DFT results

Pmmn Cu3Al(100) with one adsorbed H atom per cell, 92 Å² surface cell, with the a axis shorter than b by r2SCAN -> mean Cu-H bond length between added atoms and the substrate 1.73 Å
fcc Cu(111) with an ordered (1×1) H monolayer, minimal surface repeat unit by r2SCAN (remark: the layer's order was imposed) -> mean Cu-H bond length between added atoms and the substrate 1.68 Å